PuCsBr2Cl6 [P-1] / r2SCAN+U / E_form -1.5 eV/atom
Ru2ZnSr3O9 [P2_1/c] / r²SCAN / E_form -2.1 eV/atom
Ni8CoY3 [R-3m] / r²SCAN / E_form -0.3 eV/atom
Ba2InF7 [P21/c] / r²SCAN / E_form -3.7 eV/atom
PrCsS2 [P6_3/mmc] / r2SCAN+rVV10 / E_form -2.1 eV/atom
TiCaAs2 [R3m] / r²SCAN / E_form -1.1 eV/atom
NbZrSi [I4/mmm] / r²SCAN / E_form -0.8 eV/atom
C2H4N2O2 [P2_1/c] / r2SCAN+rVV10 / E_form -0.2 eV/atom
Sm4Co3Ga16 [P4/mmm] / r²SCAN / E_form -0.5 eV/atom
NiCu4Se4 [I-42m] / r²SCAN / E_form -0.2 eV/atom
InNaRb2I4 [P2/m] / r2SCAN+rVV10 / E_form -1.3 eV/atom
Al2Ag2La [I4/mmm] / r²SCAN / E_form -0.4 eV/atom
PtV2TiN [P4/mmm] / r²SCAN / E_form -1.1 eV/atom
TiTl2KBr6 [P-1] / r2SCAN+U+rVV10 / E_form -1.3 eV/atom
SrMn2S4 [Fdd2] / r²SCAN / E_form -1.3 eV/atom
Pt3PdNi7 [P1] / r²SCAN / E_form -0.1 eV/atom